First-principles data

Calculations on an O atom (bonded to 1 In and 2 Ga at 1.83 to 2.27 Å) in low-density a-InGaZnO4 model with ρ = 4.75 g·cm⁻³ (no defects, quench #3) with DFT (r2SCAN) (remark: such values missed their lab check; a learned potential made the glass) yield a ¹⁷O quadrupolar coupling constant C_Q of 5.00 MHz and an EFG tensor asymmetry of 0.41.